Formula  Space group  Method  ε_1 at 633 nm  Imaginary permittivity ε″ at 633 nm
Rh5Mo  Cmmm, #65  r2SCAN  -25  49
Ca2Ir3InGa4  P-4m2  r2SCAN  -8.1  16
Ga3Pt2Ba  Cmcm, #63  r2SCAN  -2.0  17
bcc Tl  -  r2SCAN  -16  18
HoCu3Mn4O12  Im-3  r2SCAN+U  6.7  4.1
PdSr2Sb3  Pmm2, #25  r2SCAN+rVV10  -0.76  19
Au2PdTe4  Imma, #74  r2SCAN+rVV10  -3.0  15
GaNi7Si2  I4/mmm, #139  r2SCAN  -9.7  17